Calculated properties

r2SCAN+rVV10 with HSE06 band edges run on Hg2P2Se6 (space group C2/c), bromine substituting for selenium, Wyck. 8f, x/a = 0.21, y/b = 0.11, z/c = 0.16 finished: transition level above valence band (+1/-1) = 1.16 eV, transition level below conduction band (+1/-1) = 0.73 eV
DD-RSH-CAM run on ZnSnF6 (space group R-3), Al on Sn's site (remark: further charges may be stable) finished: transition level above valence band (0/-1) = 4.21 eV, transition level below conduction band (0/-1) = 6.54 eV